Q: What does GFN1-xTB (tight binding) give for B2NP (I-42d) (-3.6% biaxial strain in the (001) plane)?
A: The elastic strain energy is 38.43 meV/atom and the mean in-plane stress (negative in compression) is -20.73 GPa.

Task: estimate the GGA-PBEsol result for Sc3Bi2S (Immm).
Answer: atomic volume 23.0 Å³ per atom

Task: estimate the r²SCAN+D3(BJ)-ATM result for CdInPSe (R3m).
Answer: theoretical bandgap energy 0.99 eV

Task: estimate the r²SCAN+D3(BJ)-ATM result for ordered In0.5Ga0.5As0.5P0.5 (R3m).
Answer: atomic volume 24.3 Å³ per atom